Calculations on the reaction Si-Si + NH3 → Si-NH2 + H-Si of one molecule with one Si-Si bond in a-Si:H (10% H, H<sub>12</sub>Si<sub>108</sub> cell) (at one 2.45 Å bond picked for a low product, with the attacked Si bonded to 1 H and 3 Si, and the leaving Si to 4 Si at angles of 109°, 119° and 122° to the bond) with transition-state theory on r²SCAN+rVV10 (remark: not checked against measurements; a learned potential made the glass; other bonds change too; some cells of the glass have a lower form; may be several orders of magnitude too high; the highest of 2 saddles; the energy may include a settling of the glass; no tunnelling or back reaction) yield a log10 of the rate per bond in s⁻¹ (in equilibrium with the gas at 1 bar, 25 °C) of -17.5.